Task: estimate the r²SCAN on r²SCAN+rVV10 geometries result for a surface Ir atom (bonded to 9 Ir, and to N of the adsorbate; 0.1 Å above the adsorbate-free surface's top heavy atom) beside intact adsorbed HNEt2 on bare Ir(111) (coverage 0.98 per nm²).
Answer: Bader charge of Ir (ground state) 0.11 e and Bader charge of Ir (with the core hole, counting its charge) -0.05 e